With a mean-field microkinetic model on optB88-vdW//rev-vdW-DF2 (worse than guessing on published processes), we obtain for thermal ALD of Co on Co(0001) using CoCl₂ and Al(CH₃)₃ (doses: 10 Pa for 2 s then 100 Pa for 10 s, with 5 s purges) (remark: this model missed its lab check; growth may be false or begin too cold, as the functionals may put it too far downhill; saturation is unsure, as dense layers rebuild the surface; no growth of Co, with solid CoCl2 favoured) a net areal density of Co atoms added per cycle at 100 °C of 0.00 atoms/nm² and a net areal density of Co atoms added per cycle at 200 °C of 0.00 atoms/nm².

With a mean-field microkinetic model on optB88-vdW//rev-vdW-DF2 (worse than guessing on published processes), we obtain for thermal ALD of CoSi2 on Si-terminated CoSi2(111) from Co(iPr-amd)2, then SiH2Cl2 (doses: 10 Pa for 2 s then 100 Pa for 10 s, with 5 s purges, iPr-amd: N,N'-diisopropylacetamidinate) (remark: this model missed its lab check; growth from the precursor alone may be false; the precursor already loosens a ligand as it lands; the model has no sink for the precursor's carbon, so any that stays limits growth; some by-products' volatility is assumed; saturation is unsure, as dense layers rebuild the surface; no growth of CoSi2, with solid C favoured; that may be false, as this functional puts deposition too far uphill) a net areal density of Co atoms added per cycle at 100 °C of 0.00 atoms/nm² and a net areal density of Si atoms added per cycle at 200 °C of 0.00 atoms/nm².